Simulation summary

β-Si<sub>3</sub>N<sub>4</sub>(0001) with surface group densities of 6.0 nm⁻² (OH) and 6.0 nm⁻² (NH), inhibitor layer of butanal (bound by butanal + H* → C4H9O*), 1.50 nm² cell
functional: r2SCAN+rVV10
remark: this method missed its lab check on layers' densities and losses; the slab has a lower form; this layer may not form
saturated surface coverage, with filling stopped when sites run out or the energy gain per further molecule is more than 0.5 eV below that of the first: 6.0 molecules per nm²

SiI(CH3)3 adsorbed on Cu(111)
functional: detailed balance with unit sticking on optB88-vdW//rev-vdW-DF2
remark: the same calculation in rev-vdW-DF2 missed its lab check on binding energies
log10(k<sub>d</sub>/s⁻¹) for desorption at 200 °C: 8.4
log10(k<sub>d</sub>/s⁻¹) for desorption at 300 °C: 9.7
log10(k<sub>d</sub>/s⁻¹) for desorption at 400 °C: 10.6